DFT results

Compound  Symmetry  experimental value  Method  Result
Ca3Tb2Si3O12  Ia-3d  -  r2SCAN  electronic permittivity 3.22; lowest optical vibration 56 cm⁻¹; highest vibration at Γ, with the longitudinal shift 977 cm⁻¹; width of negative permittivity between 770 and 1250 cm⁻¹ 124 cm⁻¹
orthorhombic Ga2 S3  Cmc2₁  Ga2 S3 (γ, F-43m): electronic permittivity 5.8 (298 K, infrared reflectivity)  r2SCAN  electronic permittivity 5.62
Ba2YAsO6  Fm-3m  -  PBEsol  electronic permittivity 4.52; lowest optical vibration at Γ 117 cm⁻¹; highest vibration at Γ, with the longitudinal shift 731 cm⁻¹; mean frequency of the polar vibrations 192 cm⁻¹
orthorhombic Bi1 Na1 O6 Ti2  Pmc2₁  -  r2SCAN  electronic permittivity 6.04; lowest optical vibration 44 cm⁻¹; highest vibration at Γ, with the longitudinal shift 888 cm⁻¹; largest principal refractive index 2.52; largest principal Born charge of Ti 6.63 e
orthorhombic Cu1 Se3 Tl1 Zr1  Cmcm  -  r2SCAN  electronic permittivity 11.49; lowest optical vibration 28 cm⁻¹; highest vibration at Γ, with the longitudinal shift 245 cm⁻¹; largest principal refractive index 3.59; mean Born charge of Tl 2.40 e
orthorhombic B1 F1 O3 Zr1  Pmma  -  HSE06  electronic permittivity 2.86; lowest optical vibration at Γ -33 cm⁻¹; highest vibration at Γ, with the longitudinal shift 1628 cm⁻¹
GaAlV2O8  Cm  -  r2SCAN  electronic permittivity 4.89; lowest optical vibration at Γ 115 cm⁻¹; highest vibration at Γ, with the longitudinal shift 1067 cm⁻¹; lowest polar vibration 115 cm⁻¹; static birefringence 3.42
tetragonal As2 O1 Sr4  I4/mmm  -  r2SCAN  electronic permittivity 6.71
tetragonal Cs1 F4 Sc1  P4/mmm  -  r2SCAN  electronic permittivity 2.23; lowest optical vibration 47 cm⁻¹; highest vibration at Γ, with the longitudinal shift 617 cm⁻¹; largest principal refractive index 1.50; largest principal Born charge of Sc 3.81 e
monoclinic C2 Mg1 N2 S2  C2/m  -  r2SCAN  electronic permittivity 3.06; lowest optical vibration at Γ 116 cm⁻¹; highest vibration at Γ, with the longitudinal shift 2234 cm⁻¹
cubic K2 Mo1 O6 Zr1  Fm-3m  -  r2SCAN  electronic permittivity 5.54; lowest optical vibration -109 cm⁻¹; highest vibration at Γ, with the longitudinal shift 882 cm⁻¹; largest principal refractive index 2.35; largest principal Born charge of Zr 8.14 e
trigonal C1 Ca2 F2 N2  P-3m1  -  HSE06  electronic permittivity 2.54; lowest optical vibration at Γ 106 cm⁻¹; highest vibration at Γ, with the longitudinal shift 2255 cm⁻¹
Rb2AuBi  Cmcm  -  r2SCAN  electronic permittivity 7.38
Li2Ti2O5  Ccc2  -  r2SCAN  electronic permittivity 3.19; lowest optical vibration at Γ 89 cm⁻¹
rhombohedral Mo1 O6 Te1  R-3  -  r2SCAN  electronic permittivity 6.40
Ruddlesden–Popper K₂SrTa₂O₇  -  -  r2SCAN  electronic permittivity 3.84; lowest optical vibration 67 cm⁻¹; highest vibration at Γ, with the longitudinal shift 821 cm⁻¹